Simulation summary

- amorphous Al2O3 with 7.2 OH per nm², full inhibitor layer of iodoethane (bound by EtI + H* → C2H5* + HI), 1.11 nm² cell, 4.5 molecules per nm²: ωB97M-V//r2SCAN+rVV10 (remark: r2SCAN+rVV10 missed its lab check on layers' densities and losses; one patch of a glass that a learned potential made; the full layer is unfavourable at 200 °C and 100 Pa; the slab has a lower form) mean reaction energy per molecule 0.28 eV, reaction energy of putting back the most weakly held molecule 0.32 eV
- (Al, Ta) co-doped rutile TiO2 with 1 Al and 1 Ta on Ti sites in 8 formula units, lowest arrangement found, (001) film at +2% biaxial strain, space group Cm, the ideal rutile cell's axes a ≤ b: r2SCAN+rVV10 (remark: not checked against measurements; undoped rutile TiO2 comes out much too soft; includes local shifts around the defects) mean polar displacement of Ti along a 0.027 Å, mean polar displacement of Ti along b 0.027 Å, mean polar displacement of Ti along c 0.030 Å
- bulk AlF3 (space group R-3c), etch reaction AlF3(s) + 2 H(Me2amd)(g) → AlF(Me2amd)2(g) + 2 HF(g) (Me2amd = N,N'-dimethylacetamidinate): ωB97M-V//r2SCAN+rVV10 (remark: only r2SCAN+rVV10 has a lab check's verdict) overall reaction energy per atom removed 3.47 eV
- amorphous InGaZnO4 of low density (4.75 g/cm³), O atom (bonded to 2 Ga and 1 Zn at 1.81 to 1.96 Å) (the lower in coupling of 2 such), defect-free, quenched sample 5: LAK on r2SCAN geometries (remark: such values missed their lab check; a learned potential made the glass; the sign means little, as η is near 1) quadrupole coupling C_Q of ¹⁷O 4.56 MHz
- Al_Cu substitutional defect at the (101) symmetric [010]-tilt grain boundary in θ-CuAl2, one antisite atom per 0.92 nm²: DFT-PBEsol (remark: not checked against measurements; a lower structure of the clean boundary exists) segregation energy from a substitutional site in bulk CuAl2 (negative if bound) (most stable site) -0.02 eV
- amorphous hydrogenated silicon carbonitride (a-SiCN:H) containing 39 at.% hydrogen (Si36N22C28H54 model), reaction Si-C + H2S → Si-SH + H-C of one molecule with one Si-C bond, at one 1.89 Å bond picked for a low transition state and for a low product, with the attacked Si bonded to 1 H, 1 N and 2 C, and the leaving C to 1 H and 3 Si at angles of 90°, 110° and 146° to the bond: r2SCAN+rVV10 (remark: the glass is a bond-switching model) zero-point correction to the energy of the molecule beside the bond before it reacts (relative to the free gas and the empty glass) 0.04 eV, zero-point correction to the reaction energy (from the free gas and the empty glass) 0.14 eV
- AlMe3 adsorbed on GaAs(100)-(2×2), ending in As-S pairs, coverage 0.78 per nm², intact: ωB97M-V//r2SCAN+rVV10 (remark: not checked against measurements; at best metastable, as a reacted form is lower in r2SCAN+rVV10) adsorption energy (against half a free Al2Me6 molecule) -0.54 eV
- clean Ru(0001) surface, reaction BuNH2 → C4H10N* + H* (by N-H scission; BuNH2 = butylamine), 1.01 nm² cell, gas at 10 Pa: transition-state theory on r2SCAN+rVV10 (remark: this method missed its lab check on sticking probabilities; assumes that the H is carried off; with estimated vibrations) log10 of the net rate per site in s⁻¹, ignoring competing reactions (150 °C) -0.5, log10 of the net rate per site in s⁻¹, ignoring competing reactions (250 °C) 2.0, log10 of the net rate per site in s⁻¹, ignoring competing reactions (350 °C) 3.6, log10 of the net rate per site in s⁻¹, ignoring competing reactions (450 °C) 3.6
- bixbyite In2O3 (space group Ia-3), S on O's site, net spin 0 μB at charge +6 and 1 μB at charge +5: DD-r2SCAN (remark: it has rearranged away from the named sites; the same atoms are lower as another defect; one charge is never the lowest (negative U); an unsure charge correction) mass-weighted displacement ΔQ between the charge states (+6/+5) 7.33 amu^½ Å, largest displacement of an atom between the charge states (+6/+5) 1.01 Å
- one H2 molecule on free-standing monolayer 1H-WSe2 with two Se vacancies, one in each face and as close as they can be: rev-vdW-DF2 on r2SCAN+rVV10 geometries (remark: r2SCAN+rVV10 missed its lab check on the few such cases measured; the molecule can also react with the sheet) adsorption energy (in its physisorption well, negative if bound) -0.088 eV
- the reaction HF* → F* + H* on Ir(211) precovered with 14.6 F per nm², 1.09 nm² cell: optB88-vdW//rev-vdW-DF2 (remark: the same calculation in rev-vdW-DF2 missed its lab check on clean surfaces' barriers; an adsorbed state may be short-lived; the layer has a lower arrangement that the search missed; the layer rearranges into a higher form than its reference, and a lower one may exist; only an estimate, as no saddle converged) activation barrier from the adsorbed reactant 1.60 eV
- polar orthorhombic (Pca21) Hf0.5Zr0.5O2 with Yb on 12.5% of the cation sites and compensating vacancies on 3.12% of the O sites, stress-free, one quasi-random Hf14Zr14Yb4O62 cell, uniform polarization reversal with oxygen crossing the cation planes, through Pbcm: HSE06 on r2SCAN+rVV10 geometries (remark: not checked against measurements) switching barrier 192.7 meV per formula unit
- 4H-SiC (space group P63mc), Ga on Si's site next to interstitial H, 4H polytype, charge 0, C1 symmetry, atom: the defect's H, with 1 C and 1 Ga as neighbours: DFT (r2SCAN) bond angle C-H-Ga 122 degrees
- two-dimensional CuInP2S6 monolayer of the CuInP2S6 type, at +4% biaxial strain, in a form with the mobile ion in the middle plane, moved towards the other metal, on the polar form's lattice: DFT (LDA) (remark: not checked against measurements) energy relative to the polar form 217.60 meV per 10-atom cell
- loss of one H atom from adsorbed SiH2CH3 to the Cu(111) surface, leaving SiHCH3* and H*: rev-vdW-DF2 (remark: not checked against measurements) reaction energy (each species adsorbed separately) 0.05 eV
- Si(001)-(2×1) slab with the remaining surface sites passivated by hydrogen, band of the antisymmetric N-H stretch of NH2 bonded to Ge (one mode per cell) at the reacting site after the step NH3(g) → NH2* + H* (at the two atoms of one dimer (bare Ge and bare Ge)), 2.4 nm² cell: r2SCAN+rVV10 (remark: not checked against measurements; this method's intensities are noisy on Si and Ge, and weak ones by twofold or more; the product may have lower forms) infrared intensity (per cell, field normal to the surface) 0.1 km/mol
- aqueous-phase Si–Br bond breaking induced by the OH⁻ ion in Si(SiH3)3–Br (model cluster for halogen-etched silicon), 3 further explicit waters, etchant at 1 mol/L, direct path with no adduct: ωB97M-V/SMD//B3LYP-D4 (remark: this method missed its lab check) Gibbs energy of the reactant complex relative to the separated reactants (25 °C) 38.5 kJ/mol, Gibbs energy of the product complex relative to the separated reactants (25 °C) -86.9 kJ/mol
- clean W(110) surface, surface W atom (bonded to 10 W, and to N of the adsorbate; 0.1 Å above the adsorbate-free surface's top heavy atom; one of 3 alike) beside the adsorbed product of the step Hf(NMe2)4 → Hf(NMe2)3* + NMe2*, coverage 0.88 per nm²: RPBE ΔSCF on r2SCAN+rVV10 geometries (remark: its lab check passed, but had no case like this; the product may have lower forms) core-level W 4f7/2 binding energy (from the Fermi level, calibrated to one measured line) 31.21 eV, core-level W 4f7/2 binding-energy shift (relative to the substrate's own line) -0.18 eV
- In-Ga-Zn oxide (amorphous, 2:1:2 metal atomic ratio), In atom (bonded to 6 O; 3.41 Å from the defect) at interstitial H (charge +1; as a hydroxyl; nearest metals Ga at 2.3 Å, Zn at 2.5 Å, In at 2.5 Å, Ga at 2.6 Å and Zn at 2.9 Å): DFT (r2SCAN) (remark: such values missed their lab check, which had only other elements; a learned potential made the glass) quadrupole coupling C_Q of ¹¹⁵In 337 MHz, field-gradient asymmetry η 0.85
- fourth transition state in the aqueous cleavage of the Si-O bond of Si(OH)3-OSiH3 (a cluster model of SiO2) by water, 3 further explicit waters, in pure water, associative path; at this point: Si-O breaks: ωB97M-V/SMD//B3LYP-D4 Si-O Wiberg bond order (bond to the leaving group) 0.20, intrinsic atomic orbital charge on the central Si 1.91 e, intrinsic atomic orbital charge on the leaving O -0.87 e
- [VOCl2(OH)2]2− in water, trigonal bipyramidal, doublet: ωB97M-V/SMD//B3LYP-D4 with no outer waters HOMO energy -8.849 eV, LUMO energy (may be a diffuse state) 0.798 eV, continuum solvation energy -804.2 kJ/mol, dipole moment (about the center of mass) 1.27 D
- H on N's site in free-standing monolayer h-BN: rev-vdW-DF2 (remark: depends on the cell's size; a lower bound, as the guest's own compounds aren't counted; not checked against measurements) formation energy when neutral (B-rich, with H from H2 gas) 3.43 eV, formation energy when neutral (N-rich, with H from H2 gas) 5.98 eV
- amorphous Ga2O3 (a-Ga2O3), Ga atom (bonded to 4 O; 3.27 Å from the defect) at an O vacancy (charge 0; the missing O was bonded to 3 Ga; nearest metals Ga at 1.3 Å, Ga at 1.7 Å, Ga at 3.0 Å, Ga at 3.2 Å and Ga at 3.3 Å): DFT (r2SCAN) (remark: such values missed their lab check; a learned potential made the glass; includes a lasting rearrangement of the glass) quadrupole coupling C_Q of ⁷¹Ga -8.7 MHz, field-gradient asymmetry η 0.88
- the gas-phase reaction Al(iBu)3 + NH3 → Al(iBu)2(NH2) + isobutane: PBE0-D3(BJ) (remark: not checked against measurements; the barrier from the reactants' complex may be much higher) activation enthalpy at 298 K (one step, from separated reactants) 6.7 kJ/mol, activation entropy at 298 K and 1 bar (one step, from separated reactants) -149 J/(mol K)
- Fe single atom on pristine 1H-phase MoS2 monolayer, free-standing: r2SCAN+rVV10 (remark: not checked against measurements) barrier to pass through the sheet from where it lands 2.29 eV
- the aqueous reaction Si(NH2)2(OSiH3)(NHSiH3) + H3PO4 → SiH3(NH2) + Si(NH2)2(OSiH3)(OP(O)(OH)2), undissociated molecules at 1 mol/L in pure water, no explicit solvent: LC-ωPBE-D3(BJ)/SMD//B3LYP-D4 (remark: checked against only a few measurements) Gibbs energy of reaction at 25 °C -60.3 kJ/mol
- Al2O3 on In3GaZn2O8 (both amorphous), O atom (bonded to 1 Zn at 1.93 Å and 2 In at 2.02 to 2.10 Å; 6.3 Å into the amorphous In3GaZn2O8 from the interface) in a stack: PBEsol ΔSCF on HSE06 geometries (remark: atoms' shifts narrowly missed their lab check; one small model of the interface) core-level O 1s binding-energy shift (relative to the mean line inside the amorphous In3GaZn2O8) -0.40 eV, initial-state part of the O 1s shift (relative to the mean line inside the amorphous In3GaZn2O8) -0.38 eV, final-state (screening) part of the O 1s shift (relative to the mean line inside the amorphous In3GaZn2O8) -0.02 eV
- SiF2I* → SiFI* + F* on the Si-terminated (10-11) surface of hexagonal MoSi2: harmonic transition-state theory on optB88-vdW//rev-vdW-DF2 (remark: the same calculation in rev-vdW-DF2 missed its lab check on barriers; the surface itself rearranges) log10 of the backward rate constant in s⁻¹ (300 °C, per site at unit coverages) 9.7
- o-HfO2 (Pca2₁, polar), clamped to the polar phase's (111) plane at -1% biaxial strain, in its own lowest orientation: DFT-PBEsol (remark: not checked against measurements) energy relative to the polar Pca21 film 0.0 meV per formula unit
- a free-standing (011) film of 12 cation layers cut from polar orthorhombic (Pca21) ZrO2, polar axis c, with 1 × (OH⁻ added on the positive face and H⁺ added on the negative face) per 38 Å² cell: r2SCAN+rVV10 (remark: not checked against measurements) mean bond length in cation layer 1 (counted from the polarization's positive face) 2.092 Å, mean bond length in cation layer 2 (counted from the polarization's positive face) 2.142 Å, mean bond length in cation layer 3 (counted from the polarization's positive face) 2.152 Å, mean bond length in cation layer 4 (counted from the polarization's positive face) 2.149 Å, mean bond length in cation layer 5 (counted from the polarization's positive face) 2.149 Å, mean bond length in cation layer 6 (counted from the polarization's positive face) 2.148 Å
- elemental silver (Ag) (space group #225), {100}-microfaceted close-packed step (A step) on the (111) surface, unreconstructed, one layer high, from the vicinal (557) surface with terraces 14.1 Å wide: RPBE on rescaled PBEsol geometries (remark: such dipoles came out smaller than the few measured ones) step dipole moment per period (positive if it lowers the work function) 0.086 D
- gas-phase dissociative ionization e⁻ + MoCp(OH) → MoCp + OH⁺ + 2 e⁻: ωB97M-V//ωB97X-D3(BJ) (remark: not checked against measurements) thermochemical threshold energy at 0 K 18.32 eV